Calculated properties

compound & case & method & remark & quadrupole coupling C_Q of ¹¹⁵In [MHz] \\
\hline
amorphous In-Zn-O with In:Zn = 5:1 & In atom (bonded to 5 O; to 6 O without the defect; 2.55 Å from the defect) at an O vacancy holding one H (charge +1; as H on metal; the missing O was bonded to 2 In and 1 Zn; nearest metals Zn at 1.9 Å, In at 2.2 Å, In at 2.6 Å, Zn at 2.7 Å and In at 3.3 Å) & HSE06 on r2SCAN geometries & such values missed their lab check, which had only other elements; a learned potential made the glass; includes a lasting rearrangement of the glass & -249 \\